Calculated properties

At the DFT (r2SCAN) level, Au2CuSnTe4 (I-42m) shows an elastic modulus C33 of 70.50 GPa, an elastic modulus C44 of 22.75 GPa, a νH of 0.373, a longitudinal sound speed in the polycrystalline material of 3.184 km/s, an aggregate shear-wave velocity VS of 1.432 km/s and a θD from the mean sound velocity of 154.2 K. At the HSE06+D3 level, C30H12O4 (P-1) (at a pressure of 2 GPa) (remark: doubtful) shows an average electron effective mass of 2.56 m_e. According to vdW-DF-cx, PtNi2CuTi4 (P4mm) (remark: doubtful: it includes the strain energy of another functional's geometry) has a formation enthalpy of -0.4 eV atom⁻¹. At the HSE06+D3(BJ) level, tetragonal bismuth(III) oxyiodide (P4/nmm) shows a calculated direct gap Eg,dir of 2.655 eV. When BiOI (P4/nmm) is measured, the smallest direct gap is 1.94 eV (298 K, optical absorption). At the hybrid DFT (HSE06) level, MgPbSn2Se4 (P2/m) shows a calculated direct gap Eg,dir of 0.173 eV. At the DFT (r2SCAN) level, Sn2GeSiO8 (I-4) (fixed Ti2GeSiO8 cell) shows a ⟨dNN⟩ of 1.746 Å. At the mTASK level, Ca4Hf3O10 (I4/mmm) shows a calculated direct gap Eg,dir of 5.480 eV. According to DFT (LDA), TiReS4 (P-3m1) (at a pressure of 4 GPa) has an average DOS within approximately ±0.4 eV of the Fermi level of 0.647 states/eV per atom, a spin polarisation near the Fermi level of 1.98 % and a largest local magnetic moment (spin contribution) of 0.104 μ_B. At the DFT (LDA) level, Ni3In2Bi (P6/mmm) shows a calculated bandgap energy of 0.0 eV. At the AM05 level, HgCd5S4Te2 (P3m1) shows a formation enthalpy of -0.4 eV atom⁻¹. According to GW (G0W0 from r2SCAN), sulfurous anhydride (SO2) (Aea2) (at a pressure of 2 GPa) has a calculated direct gap Eg,dir of 6.909 eV. According to DFT-PBEsol, Co4Ni3Cu (P2/m) (+1% uniaxial strain along [010]) has a V/N of 11 Å³/atom. At the DFT-PBEsol level, MoNi5Si6 (P4mm) shows a V/N of 12 Å³/atom. At the EAM (force field) level, Ni4Cu3 (I4/mmm) (-1.5% biaxial strain in the (001) plane) shows a V/N of 11 Å³/atom. At the DFT (r2SCAN) level, Y4O3 (R-3m) (at a pressure of 4 GPa) shows a V/N of 16 Å³/atom. At the TPSS level, Hf4GaS8 (F-43m) (remark: doubtful: it includes the strain energy of another functional's geometry) shows a formation enthalpy of -1.4 eV atom⁻¹. At the rMS-RPBEl level, Cr2FeGaN (P4/mmm) (under biaxial strain of +1.2% in the (001) plane) shows an average DOS within approximately ±0.2 eV of the Fermi level of 0.638 states/eV per atom, a spin polarisation near the Fermi level of -29.60 % and a largest local magnetic moment (spin contribution) of 2.045 μ_B. According to HISS, Cr4Mn2CAs (P-3m1) has a calculated bandgap energy of 0.0 eV. At the rev-vdW-DF2 level, TeAsI (C2) shows a V/N of 33 Å³/atom. According to MS-PBEl, trigonal barium silicide (P-3m1) has an average DOS within approximately ±0.2 eV of the Fermi level of 0.251 states/eV per atom and a mean Fermi speed of 5.599 10⁵ m/s. At the HISS level, Ti2Nb3Ru5 (P4/mmm) (shear strain of +3% between the [001] and [110] directions) shows a calculated bandgap energy of 0.0 eV. According to MS-B86bl, Fe4Ni2ZnGa (P-4m2) has an average DOS within approximately ±0.2 eV of the Fermi level of 0.570 states/eV per atom, a spin polarisation near the Fermi level of -22.97 % and a largest local magnetic moment (spin contribution) of 2.659 μ_B. At the PET-OMat-S (machine-learned potential) level, VFeCoPd (Pmmm) shows a G_Hill of 99.22 GPa, an aggregate Young's modulus Y (VRH) of 246.7 GPa, a νH of 0.243, a longitudinal sound speed in the polycrystalline material of 5.706 km/s, an aggregate shear-wave velocity VS of 3.323 km/s and a θD from the mean sound velocity of 472.0 K. According to HSE06+D3(BJ), HfWS4 (C2/m) has a calculated bandgap energy of 0.0 eV.